compound, symmetry, functional, result
WBa2K3O6, #2, r²SCAN+U, absolute local spin moment on W including SOC 0.43 μ_B; net spin magnetic moment including spin–orbit interaction 0.97 μB per formula unit
Y4Rh9Si5, R-3m, DFT (r2SCAN), bulk modulus 176 GPa
LaLiSe2, #166, r²SCAN+rVV10, convex hull distance ΔE_hull 42 meV per atom; E_coh 4.78 eV atom⁻¹; ρ 4.91 g/cc
AlGa2Sc6, #189, DFT (r2SCAN), average volume per atom 21.3 Å^3/atom
RhNiZrSi2, #119, DFT (r2SCAN), density of electronic states at εF 0.48 per eV per atom
GaCu2BS4, #82, DFT (r2SCAN), electron band mass 0.44 m₀
LaSr3Se4, #65, r²SCAN+rVV10, E_f -2.32 eV atom⁻¹
InNa3K2Cl6, #12, r²SCAN+rVV10, dNN(Na–Cl) 2.80 Å; dNN(K–Cl) 3.08 Å; dNN(In–Cl) 3.11 Å